Calculations on polar orthorhombic (Pca21) ZrO2 with N on 3.12% of the anion sites and compensating vacancies on 1.56% of the O sites (clamped to the polar phase's (001) plane at +2% biaxial strain, in its own lowest orientation, Zr32O61N2 cell) with HSE06 on r2SCAN+rVV10 geometries (remark: not checked against measurements) yield a top of the occupied states relative to that of the polar orthorhombic Pca2_1 film, anion-aligned of -0.16 eV and an E_CBM − E_CBM(polar Pca21 film), aligned at the anions of 0.03 eV. With HSE06 on r2SCAN+rVV10 geometries, we obtain for polar orthorhombic (Pca21) Hf0.5Zr0.5O2 with Gd on 12.5% of the cation sites and compensating vacancies on 3.12% of the O sites (clamped to the polar phase's (001) plane at -2% biaxial strain, in its own lowest orientation, one quasi-random Hf14Zr14Gd4O62 cell) (remark: not checked against measurements; 4f levels left out) a top of the occupied states relative to that of the polar orthorhombic Pca2_1 film, anion-aligned of -0.09 eV and an E_CBM − E_CBM(polar Pca21 film), aligned at the anions of -0.14 eV. With HSE06 on r2SCAN+rVV10 geometries, we obtain for monoclinic (P21/c) Hf0.5Zr0.5O2 with Be on 3.12% of the cation sites and compensating vacancies on 1.56% of the O sites (clamped to the polar phase's (001) plane at +2% biaxial strain, in its own lowest orientation, one quasi-random Zr16Hf15BeO63 cell) (remark: not checked against measurements) a top of the occupied states relative to that of the polar orthorhombic Pca2_1 film, anion-aligned of 0.04 eV and an E_CBM − E_CBM(polar Pca21 film), aligned at the anions of -0.05 eV. Calculations on antipolar orthorhombic (Pbca) Hf0.5Zr0.5O2 (clamped to the polar phase's (011) plane at +1% biaxial strain, in its own lowest orientation, one quasi-random Hf16Zr16O64 cell) with HSE06 on r2SCAN+rVV10 geometries (remark: not checked against measurements) yield a top of the occupied states relative to that of the polar orthorhombic Pca2_1 film, anion-aligned of -0.10 eV and an E_CBM − E_CBM(polar Pca21 film), aligned at the anions of -0.19 eV.